Calculated properties

Mg4IrPdGe2 (P-6m2, hexagonal) | r2SCAN | basal-plane ρ_e-ph at 300 K 6.664 μΩ·cm | λ_e-ph 0.190 | mean free path of electrons at 300 K 21.80 nm
Al2BP2As (I-4m2, tetragonal), +2% uniaxial strain parallel to [100] | HSE06 | theoretical min. direct gap 1.470 eV
Al7P4Sb2As (P1) | PBEsol | low-frequency dielectric constant 11.9
BeAg2I3Br (Cm, monoclinic) | GFN1-xTB (tight binding) | aggregate compressional wave velocity V_P 2.406 km s⁻¹ | speed of sound (shear waves, polycrystal) 1.174 km s⁻¹ | Debye temperature from elastic wave velocities 120.9 K